Compound, Case, Functional, Remark, Harmonic wavenumber [cm-1], Anharmonic wavenumber (Morse estimate) [cm-1], Harmonic wavenumber with D in place of H [cm-1]
a-SiO2 surface at a coverage of 4.1 OH/nm², "band of the O-H stretch of OH bonded to Si (one mode per cell) at the reacting site before the step O-H* + O-Hf(OH)3* → (O)2Hf(OH)2* + H2O (earlier: HfCl4 binds at O-H and loses Cl as HCl, then H2O replaces the grafted group's Cl with OH, releasing HCl (three times)), 1.5 nm² cell", r2SCAN+rVV10, "such values missed their lab check in r2SCAN+rVV10; one small patch, and a learned potential made the glass", 3832, 3648, 2791